Simulation summary

We ran GGA-PBEsol on a neutral vacant Sb site (3-fold site) in Sb3O4Cl in No. 13 (32-atom cell, from the pure elements) and found that its ΔEf is 3.84 eV.
When a neutral vacant Ta site in Zr2TaSe5Te in No. 1 (36-atom cell, from the pure elements) is calculated with rev-vdW-DF2 (remark: doubtful: it includes the strain energy of another functional's geometry), the ΔEf is 2.81 eV.